Computed values

Within DFT (PBEsol), Ga_i migration in aluminum arsenide (path: the lowest for long-range travel, charge +1) (remark: not checked against measurements) is found to have a lowest principal value of the saddle's elastic dipole less the ground state's orientation average (positive if it expands the crystal) of -3.0 eV, a middle principal value of the saddle's elastic dipole less the ground state's orientation average (positive if it expands the crystal) of 0.3 eV and a highest principal value of the saddle's elastic dipole less the ground state's orientation average (positive if it expands the crystal) of 12.4 eV.

the gas-phase protolysis TiCpCl3 + HI → TiCpCl2I + HCl was studied in ωB97X-D3(BJ), where its Ti-Cl distance (reacting bond in the first reactant) equals 2.21 Å, its Ti-Cl Mayer bond order (reacting bond in the first reactant) equals 1.14, its Hirshfeld charge on the Ti in the first reactant equals 0.35 e, its H-I distance (reacting bond in the second reactant) equals 1.61 Å and its H-I Mayer bond order (reacting bond in the second reactant) equals 0.99.